* monoclinic HfO2 (P21/c), Y on Hf's site next to interstitial H, charge +1, spin 1/2, about C1 symmetry, nucleus: H with 1 O at 0.98 Å and 1 Hf at 2.35 Å, part of the defect, 2.82 Å from the atom with the most spin: PBEsol on HSE06 geometries ¹H isotropic hyperfine coupling constant -0.37 MHz, ¹H anisotropic hyperfine constant b (A∥ = a + 2b) 1.75 MHz, integrated spin magnetization in the atom's Voronoi volume 0.000 electrons